Computed values

DFT-PBEsol predicts that LaScO₃ in its perovskite form (monodomain P21/m phase under +1% (001) epitaxial strain, pseudocubic axes chosen so that a ≤ b, 0 K, lattice vectors fixed) (remark: not checked against measurements) has a lowest principal static permittivity of 29.5, a middle principal static permittivity of 34.7 and a highest principal static permittivity of 35.7.
DFT (LDA) predicts that rutile TiO2 with 2 Al for Ti and 1 O vacancy in 8 formula units (lowest arrangement found, (100) film at -1% biaxial strain, space group P1, the ideal rutile cell's axes, single domain at 0 K and fixed strain) (remark: the same calculation in r2SCAN+rVV10 missed its lab check; undoped rutile TiO2 comes out much too soft) has a lowest principal static permittivity of 26.9, a middle principal static permittivity of 36.8 and a highest principal static permittivity of 60.0.
DFT (LDA) gives perovskite SrTiO3 with 1 La for Sr and 1 Al for Ti in 4 formula units (lowest arrangement found, (110) film clamped to the lattice of SrRuO3, space group P1, pseudocubic axes a ≤ b, single domain at 0 K and fixed strain) (remark: the same calculation in r2SCAN+rVV10 missed its lab check; functionals disagree on how polar it is; for one orientation of the dopants; the cell is polar, so this may be a frozen ferroelectric's response; omits the quantum motion that keeps real SrTiO3 non-polar) a lowest principal static permittivity of 61.2, a middle principal static permittivity of 93.4 and a highest principal static permittivity of 194.
DFT (LDA) predicts that the Sr₂HfO₄ member of the Ruddlesden-Popper homologous series ((001) film at -2% biaxial strain, space group Pbca, the ideal Ruddlesden-Popper cell's axes a ≤ b, single domain at 0 K and fixed strain) (remark: not checked against measurements) has a lowest principal static permittivity of 13.8, a middle principal static permittivity of 21.1 and a highest principal static permittivity of 31.0.
DFT-PBEsol predicts that rutile TiO2 with 2 La for Ti and 1 O vacancy in 8 formula units (lowest arrangement found, stress-free, space group P1, the ideal rutile cell's axes a ≤ b, single domain at 0 K and fixed strain) (remark: the same calculation in r2SCAN+rVV10 missed its lab check; the rutile cell is probably only metastable; the rutile cell is partly reconstructed; undoped rutile TiO2 comes out much too soft) has a lowest principal static permittivity of 13.6, a middle principal static permittivity of 33.6 and a highest principal static permittivity of 34.3.
DFT (LDA) gives perovskite SrTiO3 ((111) film at -2% biaxial strain, space group P-1, pseudocubic axes a ≤ b ≤ c, single domain at 0 K and fixed strain) (remark: the same calculation in r2SCAN+rVV10 missed its lab check; functionals disagree over twofold along one direction; omits the quantum motion that keeps real SrTiO3 non-polar) a lowest principal static permittivity of 150, a middle principal static permittivity of 186 and a highest principal static permittivity of 234.
r2SCAN+rVV10 with PBEsol's Born charges and ε∞ predicts that perovskite SrTiO3 with 1 La for Sr and 1 N for O in 4 formula units (lowest arrangement found, stress-free, space group P1, pseudocubic axes a ≤ b ≤ c, single domain at 0 K and fixed strain) (remark: this method missed its lab check; the cell is polar, so this may be a frozen ferroelectric's response; omits the quantum motion that keeps real SrTiO3 non-polar) has a lowest principal static permittivity of 124, a middle principal static permittivity of 197 and a highest principal static permittivity of 305.
DFT (LDA) gives anatase TiO2 with 2 Ca for Ti and 2 O vacancies in 8 formula units (lowest arrangement found, stress-free, space group P-1, the ideal anatase cell's axes a ≤ b, single domain at 0 K and fixed strain) (remark: the same calculation in r2SCAN+rVV10 missed its lab check; the anatase cell is probably only metastable; the anatase cell is partly reconstructed) a lowest principal static permittivity of 10.7, a middle principal static permittivity of 12.6 and a highest principal static permittivity of 16.0.
DFT (LDA) gives Zr-substituted rutile TiO₂ (1 Zr_Ti per 8-f.u. cell) (stress-free, space group C2/m, the ideal rutile cell's axes a ≤ b, single domain at 0 K and fixed strain) (remark: the same calculation in r2SCAN+rVV10 missed its lab check; undoped rutile TiO2 comes out much too soft) a lowest principal static permittivity of 134, a middle principal static permittivity of 152 and a highest principal static permittivity of 243.
DFT (LDA) predicts that a (001) superlattice of rutile TiO2 and GeO2 (7 and 1 cation planes in turn, stress-free, space group C2/m, the ideal rutile cell's axes a ≤ b, single domain at 0 K and fixed strain) (remark: the same calculation in r2SCAN+rVV10 missed its lab check; undoped rutile TiO2 comes out much too soft) has a lowest principal static permittivity of 138, a middle principal static permittivity of 157 and a highest principal static permittivity of 230.
DFT-PBEsol predicts that TiO₂ (anatase, 8 f.u. cell, 4 Ce in place of Ti) (single SQS, zero stress, space group P21, ideal anatase axes with a ≤ b, single domain at 0 K and constant strain) (remark: the same calculation in r2SCAN+rVV10 missed its lab check; the anatase cell is probably only metastable; the anatase cell is partly reconstructed; functionals disagree on how polar it is) has a lowest principal static permittivity of 22.1, a middle principal static permittivity of 27.7 and a highest principal static permittivity of 32.8.
DFT-PBEsol gives Al/P co-substituted anatase TiO₂ with 1 Al and 1 P on the Ti sublattice per 8 f.u. (lowest-energy configuration found, relaxed to zero stress, space group P1, parent anatase axes with a ≤ b, single domain at 0 K and constant strain) (remark: the same calculation in r2SCAN+rVV10 missed its lab check; the cell is polar, so this may be a frozen ferroelectric's response) a lowest principal static permittivity of 18.6, a middle principal static permittivity of 32.3 and a highest principal static permittivity of 43.3.
DFT (LDA) predicts that (Y, Ta) co-doped SrHfO₃ perovskite (1 Y and 1 Ta on Hf sites per 8 f.u.) (lowest arrangement found, stress-free, space group P-1, pseudocubic axes a ≤ b ≤ c, single domain at 0 K and fixed strain) (remark: the same calculation in r2SCAN+rVV10 missed its lab check) has a lowest principal static permittivity of 27.1, a middle principal static permittivity of 33.0 and a highest principal static permittivity of 38.2.
DFT-PBEsol predicts that TiO₂ (anatase, 8 f.u. cell, 1 Si in place of Ti) ((101) film at -2% biaxial strain, space group Cm, the ideal anatase cell's axes, single domain at 0 K and fixed strain) (remark: the same calculation in r2SCAN+rVV10 missed its lab check) has a lowest principal static permittivity of 22.8, a middle principal static permittivity of 33.3 and a highest principal static permittivity of 46.9.
DFT (LDA) predicts that Zr-substituted rutile TiO₂ (1 Zr_Ti per 8-f.u. cell) (coherent (110) epilayer on MoO₂, Cm symmetry, axes referred to the ideal rutile cell, a ≤ b, monodomain, constant-strain response at 0 K) (remark: the same calculation in r2SCAN+rVV10 missed its lab check; for one orientation of the dopants; the cell is polar, so this may be a frozen ferroelectric's response; undoped rutile TiO2 comes out much too soft) has a lowest principal static permittivity of 31.9, a middle principal static permittivity of 68.8 and a highest principal static permittivity of 75.1.
DFT (LDA) predicts that rutile TiO₂–HfO₂ with (100) superlattice ordering (alternating 5 and 1 cation planes, relaxed to zero stress, space group P2/m, ideal rutile axes, single-domain response at constant strain and 0 K) (remark: the same calculation in r2SCAN+rVV10 missed its lab check; the rutile cell can't hold a distortion that may lower it; functionals disagree on whether it's polar; undoped rutile TiO2 comes out much too soft) has a lowest principal static permittivity of 107, a middle principal static permittivity of 143 and a highest principal static permittivity of 5740.
DFT (LDA) predicts that CaHfO₃ in its perovskite form (coherent (111) film at +2% biaxial strain, one P21/c domain, pseudocubic axes a, b, c from shortest to longest, 0 K, strain held constant) (remark: not checked against measurements) has a lowest principal static permittivity of 24.5, a middle principal static permittivity of 25.8 and a highest principal static permittivity of 47.8.
DFT (LDA) gives a coherent periodic TiO₂/HfO₂ multilayer in the anatase structure with (001)-oriented layers (2 and 2 cation planes in turn, stress-free, space group P21/m, the ideal anatase cell's axes a ≤ b, single domain at 0 K and fixed strain) (remark: the same calculation in r2SCAN+rVV10 missed its lab check) a lowest principal static permittivity of 12.9, a middle principal static permittivity of 30.6 and a highest principal static permittivity of 41.8.
DFT (LDA) gives rutile-phase TiO₂ containing 2 Y and 1 W in place of Ti atoms per 8 formula units (most stable arrangement identified, unstressed, Imm2 (No. 44), ideal rutile frame with a ≤ b, mechanically clamped monodomain at 0 K) (remark: the same calculation in r2SCAN+rVV10 missed its lab check; the cell is polar, so this may be a frozen ferroelectric's response; undoped rutile TiO2 comes out much too soft) a lowest principal static permittivity of 20.2, a middle principal static permittivity of 46.9 and a highest principal static permittivity of 68.5.
r2SCAN+rVV10 with PBEsol's Born charges and ε∞ gives TiO₂ in the rutile structure with Sc on 2 of the Ti sites and 1 O site left vacant in 8 formula units (most stable arrangement identified, unstressed, Imm2 (No. 44), ideal rutile frame with a ≤ b, mechanically clamped monodomain at 0 K) (remark: this method missed its lab check; undoped rutile TiO2 comes out much too soft) a lowest principal static permittivity of 19.1, a middle principal static permittivity of 39.3 and a highest principal static permittivity of 55.7.
DFT-PBEsol predicts that rutile TiO2 with 1 Zn for Ti and 2 Sb for Ti in 8 formula units (lowest arrangement found, stress-free, space group Imm2, the ideal rutile cell's axes a ≤ b, single domain at 0 K and fixed strain) (remark: the same calculation in r2SCAN+rVV10 missed its lab check; a very soft mode makes the permittivity uncertain along one axis; functionals disagree over twofold along one direction; the cell is polar, so this may be a frozen ferroelectric's response; its symmetry isn't settled; one mode may be slightly unstable; undoped rutile TiO2 comes out much too soft) has a lowest principal static permittivity of 36.2, a middle principal static permittivity of 90.1 and a lower bound on the highest principal static permittivity of 1000.
DFT (LDA) predicts that the Sr₃Ti₂O₇ member of the Ruddlesden-Popper homologous series ((001) film clamped to the lattice of SrRuO3, space group I4/mmm, the ideal Ruddlesden-Popper cell's axes a ≤ b, single domain at 0 K and fixed strain) (remark: the same calculation in r2SCAN+rVV10 missed its lab check) has a lowest principal static permittivity of 26.1, a middle principal static permittivity of 157 and a highest principal static permittivity of 164.
DFT-PBEsol gives rutile TiO2 with 1 Pb for Ti and 1 O vacancy in 16 formula units (lowest arrangement found, stress-free, space group Cm, the ideal rutile cell's axes a ≤ b, single domain at 0 K and fixed strain) (remark: the same calculation in r2SCAN+rVV10 missed its lab check; the rutile cell is partly reconstructed; the rutile cell can't hold a distortion that may lower it; the cell is polar, so this may be a frozen ferroelectric's response; undoped rutile TiO2 comes out much too soft) a lowest principal static permittivity of 54.2, a middle principal static permittivity of 135 and a highest principal static permittivity of 229.
r2SCAN+rVV10 with PBEsol's Born charges and ε∞ predicts that defective CaTiO₃ in the perovskite structure with 1 Ca vacancy and 2 Ti-site Nb per 8 f.u. (lowest-energy configuration found, zero stress, space group P1, pseudocubic axes a ≤ b ≤ c, single-domain response at 0 K and constant strain) (remark: this method missed its lab check; the cell is polar, so this may be a frozen ferroelectric's response; r2SCAN+rVV10 overestimates undoped CaTiO3's permittivity) has a lowest principal static permittivity of 76.5, a middle principal static permittivity of 111 and a highest principal static permittivity of 133.